Calculated properties

compound, space group, functional, result
GaGeO₃, P-31m, DFT (r2SCAN), average on-site IFC (Ga) 295 N/m; average on-site IFC (Ge) 451 N/m; average on-site IFC (O) 256 N/m
Ba₂MgGe₂O₇, P-42₁m, DFT (r2SCAN), average on-site IFC (Ba) 101 N/m; average on-site IFC (Mg) 209 N/m; average on-site IFC (Ge) 589 N/m; average on-site IFC (O) 229 N/m
Li₂Mg₂Si₄O₁₁, P-1, DFT (r2SCAN), average on-site IFC (Li) 51 N/m; average on-site IFC (Mg) 152 N/m; average on-site IFC (Si) 780 N/m; average on-site IFC (O) 348 N/m
tetragonal ruthenium sesquisilicide, P-4c2, DFT (r2SCAN), average on-site IFC (Ru) 333 N/m; average on-site IFC (Si) 185 N/m
manganese iridium sulfide MnIrS₃, R-3, DFT (r2SCAN), average on-site IFC (Mn) 104 N/m; average on-site IFC (Ir) 272 N/m; average on-site IFC (S) 164 N/m
strontium phosphide SrP, P-62m, r2SCAN+rVV10, average on-site IFC (Sr) 85 N/m; average on-site IFC (P) 107 N/m
In₃Te₂Se, I4/mmm, r2SCAN+rVV10, average on-site IFC (In) 51 N/m; average on-site IFC (Te) 66 N/m; average on-site IFC (Se) 41 N/m
rubidium tungsten chloride Rb₂WCl₆, C2/m, r2SCAN+U+rVV10, average on-site IFC (Rb) 22 N/m; average on-site IFC (W) 312 N/m; average on-site IFC (Cl) 78 N/m
nitrogen tetroxide, P2₁/c, r2SCAN+rVV10, average on-site IFC (N) 929 N/m; average on-site IFC (O) 459 N/m
terbium gallium oxide Tb₃GaO₆, Cmc2₁, DFT (r2SCAN), average on-site IFC (Tb) 246 N/m; average on-site IFC (Ga) 363 N/m; average on-site IFC (O) 191 N/m
barium vanadium selenide Ba₂VSe₄, P2₁/m, r2SCAN+rVV10, average on-site IFC (Ba) 55 N/m; average on-site IFC (V) 264 N/m; average on-site IFC (Se) 93 N/m
C₃H₅N₉, P-1, r2SCAN+rVV10, average on-site IFC (C) 862 N/m; average on-site IFC (H) 235 N/m; average on-site IFC (N) 675 N/m
Ga₃SiCN₃, Pm, DFT (r2SCAN), average on-site IFC (Ga) 295 N/m; average on-site IFC (Si) 457 N/m; average on-site IFC (C) 367 N/m; average on-site IFC (N) 328 N/m
cesium silver fluoride Cs₂AgF₄, Cmce, DFT (r2SCAN), average on-site IFC (Cs) 35 N/m; average on-site IFC (Ag) 222 N/m; average on-site IFC (F) 60 N/m
sodium uranium oxide Na₅UO₆, C2/m, DFT (r2SCAN), average on-site IFC (Na) 61 N/m; average on-site IFC (U) 694 N/m; average on-site IFC (O) 126 N/m
Nb₄B₃C₂, Cmcm, DFT (r2SCAN), average on-site IFC (Nb) 288 N/m; average on-site IFC (B) 236 N/m; average on-site IFC (C) 246 N/m
SrMo₂O₅(SeO₃)₂, P-1, r2SCAN+rVV10, average on-site IFC (Sr) 109 N/m; average on-site IFC (Mo) 778 N/m; average on-site IFC (Se) 538 N/m; average on-site IFC (O) 257 N/m
strontium bismuth oxide Sr₅Bi₂O₂, P4/mmm, r2SCAN+rVV10, average on-site IFC (Sr) 80 N/m; average on-site IFC (Bi) 70 N/m; average on-site IFC (O) 84 N/m
SrB₂C₂, I4/mcm, DFT (r2SCAN), average on-site IFC (Sr) 115 N/m; average on-site IFC (B) 392 N/m; average on-site IFC (C) 404 N/m
yttrium sesquitelluride, C2/m, r2SCAN+rVV10, average on-site IFC (Y) 102 N/m; average on-site IFC (Te) 85 N/m
zinc manganese oxide Zn₃Mn₉O₁₆, P-4m2, r2SCAN+U, average on-site IFC (Zn) 154 N/m; average on-site IFC (Mn) 309 N/m; average on-site IFC (O) 208 N/m
intermetallic CrAu₄, I4/m, DFT (r2SCAN), average on-site IFC (Cr) 87 N/m; average on-site IFC (Au) 104 N/m
Tm2MgSe4, Fd-3m, r2SCAN+rVV10, average on-site IFC (Tm) 133 N/m; average on-site IFC (Mg) 83 N/m; average on-site IFC (Se) 107 N/m
B20 PtAl, P2₁3, DFT (r2SCAN), average on-site IFC (Pt) 155 N/m; average on-site IFC (Al) 140 N/m